Simulation summary

* InB2AlP4 (space group Amm2): PBEsol (remark: doubtful: the k-points may have missed a band edge, or a crossing of bands) me* 0.51 mₑ